Computed values

Within r2SCAN, VOs₃B₈ (P6₃/mmc) is found to have a magnetic moment of 0.00 μB per atom.